Computed values

orthorhombic Nb2FeB2 in #65 was studied in r2SCAN, where its mean interband ε2 from 800 to 2500 nm equals 36.
rhombohedral Rb3Sm3ZrSe8 in #166 was studied in r2SCAN+rVV10, where its distance to the next valence band equals 0.00 eV.